DFT results

Q: What does r2SCAN meta-GGA give for ordered Ba₀.₅Sr₀.₅HfO₃ (Fm-3m, #225) (remark: doubtful)?
A: The hole mass (harmonic mean over directions) is 1.293 m_e.

Task: estimate the HSEsol result for In4SnTe4 (Pa-3).
Answer: calculated smallest direct gap 1.224 eV and hole mass (harmonic mean over directions) 0.257 m_e